Calculated properties

indium phosphide (F-43m), Si_In substitutional defect at a 90° Shockley partial with P core, Burgers vector 1/6⟨112⟩, line along ⟨110⟩, glide plane (111), core structure: glide set, with the double-period reconstruction, one defect per 16.7 Å of line | r2SCAN | distance between silicon and its closest atom in the bulk, charge +1 2.31 Å | Löwdin atomic charge on Si in the bulk (q = +1) 0.48 e